First-principles data

[HSE] monoclinic NiNbS₂ [P2₁/c, monoclinic]: calculated E_gap = 0.0 eV
[r²SCAN] orthorhombic Sn₄Ga₂Sr [Cmmm, orthorhombic]: real permittivity ε′ at 633 nm = -13, Im(ε) at 633 nm = 30
[r2SCAN+U] Cr2GeO4F2 [Pnma]: elastic stiffness constant C11 = 224 GPa, elastic stiffness constant C12 = 75.0 GPa, elastic stiffness constant C13 = 98.7 GPa, elastic stiffness constant C22 = 208 GPa, elastic stiffness constant C23 = 74.2 GPa, elastic stiffness constant C33 = 181 GPa
[r²SCAN] triclinic potassium trifluorostannate(II) [P1̄, triclinic]: elastic stiffness constant C45 = -0.5 GPa, elastic stiffness constant C46 = 3.2 GPa, elastic stiffness constant C56 = 1.7 GPa